DFT results

When La4AgGaO (Cmcm) is calculated with r2SCAN meta-GGA, the wavelength of the dip in reflectivity is 550 nm and the reflectance at the dip is 50 %. We ran r2SCAN meta-GGA on TiWZn (P4/nmm) and found that its wavelength of the dip in reflectivity is 560 nm and its reflectance at the dip is 56 %. We ran r2SCAN meta-GGA on BiIrS2 (R-3m) and found that its wavelength of the dip in reflectivity is 720 nm and its reflectance at the dip is 40 %. When Ca2Pd4ZnSb3 (P-4m2) is calculated with r2SCAN meta-GGA, the wavelength of the dip in reflectivity is 420 nm and the reflectance at the dip is 30 %. When YMgCuIn (F-43m) is calculated with r2SCAN meta-GGA, the wavelength of the dip in reflectivity is 580 nm and the reflectance at the dip is 42 %. We ran r2SCAN meta-GGA on Ta3Nb2W (Imma) and found that its wavelength of the dip in reflectivity is 550 nm and its reflectance at the dip is 46 %. We ran r2SCAN meta-GGA on Sc8P4Se3 (C2/m) and found that its wavelength of the dip in reflectivity is 570 nm and its reflectance at the dip is 26 %. When Y3ScRu4 (P4/mmm) is calculated with r2SCAN meta-GGA, the wavelength of the dip in reflectivity is 430 nm and the reflectance at the dip is 34 %. When ZrRhPdSn (F-43m) is calculated with r2SCAN meta-GGA, the wavelength of the dip in reflectivity is 740 nm and the reflectance at the dip is 39 %. When delta-yttrium dihydride is calculated with r2SCAN meta-GGA, the wavelength of the dip in reflectivity is 710 nm and the reflectance at the dip is 1 %. When Ag3SF6 (Cmc21) is calculated with r2SCAN+rVV10, the wavelength of the dip in reflectivity is 390 nm and the reflectance at the dip is 11 %. We ran r2SCAN meta-GGA on NbPtAuZn (P4mm) and found that its wavelength of the dip in reflectivity is 460 nm and its reflectance at the dip is 45 %. When Ba2Sr6PdAu (Fm-3m) is calculated with r2SCAN meta-GGA, the wavelength of the dip in reflectivity is 460 nm and the reflectance at the dip is 42 %. When CaYNi2In4 (Amm2) is calculated with r2SCAN meta-GGA, the wavelength of the dip in reflectivity is 440 nm and the reflectance at the dip is 48 %. When UPuN2 (R-3m) is calculated with r2SCAN meta-GGA, the wavelength of the dip in reflectivity is 630 nm and the reflectance at the dip is 41 %. We ran r2SCAN meta-GGA on Mg3Co3Si8 (F-43m) and found that its wavelength of the dip in reflectivity is 580 nm and its reflectance at the dip is 47 %. When CaIn2Sb (I-4m2) is calculated with r2SCAN+rVV10, the wavelength of the dip in reflectivity is 700 nm and the reflectance at the dip is 64 %. When La5Sb3Br (P63/mcm) is calculated with r2SCAN+rVV10, the wavelength of the dip in reflectivity is 620 nm and the reflectance at the dip is 26 %. When TiNb3Ga4 (Pmn21) is calculated with r2SCAN meta-GGA, the wavelength of the dip in reflectivity is 390 nm and the reflectance at the dip is 48 %. We ran r2SCAN meta-GGA on HfAu5 (C2/m) and found that its wavelength of the dip in reflectivity is 500 nm and its reflectance at the dip is 45 %. When Sc4Ni2In5 (P2/m) is calculated with r2SCAN meta-GGA, the wavelength of the dip in reflectivity is 440 nm and the reflectance at the dip is 48 %. When La6Mg2FeCo (R3m) is calculated with r2SCAN meta-GGA, the wavelength of the dip in reflectivity is 460 nm and the reflectance at the dip is 47 %. When LiGdPt4 (F-43m) is calculated with r2SCAN meta-GGA, the wavelength of the dip in reflectivity is 470 nm and the reflectance at the dip is 52 %. When La2NiPdP2 (P-6m2) is calculated with r2SCAN meta-GGA, the wavelength of the dip in reflectivity is 440 nm and the reflectance at the dip is 34 %.